DFT results

With DFT-PBEsol, we obtain for sodium hydroxide [Pbcm, orthorhombic] a conduction-band effective mass of 0.43 m0.
Calculations on SiGeN₂O [P2₁, monoclinic] (biaxial ε_∥ = +2%, (100) plane) with DFT (LDA) yield a conduction-band effective mass of 0.42 m0.
Calculations on Rb₂PtC₂ [P3̄m1, trigonal] with DFT (LDA) yield a conduction-band effective mass of 0.27 m0.
Calculations on a nanosheet of GeBiInTe₄ (strained -0.5% along both in-plane axes) with DFT (LDA) yield a conduction-band effective mass of 0.23 m0.